r2SCAN+rVV10 run on hydroxylated α-cristobalite SiO2(101) (single silanols, 4.9 OH/nm²), gain peak (mostly the O-H stretch of hydrogen-bonded OH bonded to Si; the higher in wavenumber of 2 such) in the infrared difference spectrum (after less before, reacting groups only, field normal to the surface, 20 cm-1 line width) of the step O-HfCl3* + HCOOH → O-HfCl2(O2CH)* + HCl (earlier: HfCl4 binds at O-H and loses Cl as HCl), 1.6 nm² supercell (remark: not checked against measurements; the product may have lower forms) finished: infrared intensity gained (per cell, as that of one line of the same height) = 150 km/mol